Computed values

With LDA, we obtain for Ge2Sc2Te5 [P-3m1] (remark: doubtful: it includes the strain energy of another functional's geometry) a formation energy of -0.64 eV atom⁻¹.
Calculations on BAl2N3 [P3m1] (at 12 GPa) with PET-OMAD-S (machine-learned potential) yield a cell volume per atom of 8.6 A^3/atom.
Calculations on WPbSe4 [I4_1/a] with PBE yield a calculated energy band gap of 0.31 eV.
With r²SCAN, we obtain for Pb2SeTe [P4/mmm] (at 1.5 GPa) a bulk modulus B_0 of 53 GPa.